Calculations on BaPb3Cu4Te8 (I4mm) with OFR2 (remark: doubtful: it includes the strain energy of another functional's geometry) yield an alloy formation enthalpy from the P4/nmm parent compounds BaCuTe₂ and PbCuTe₂ of -4.718 meV per atom.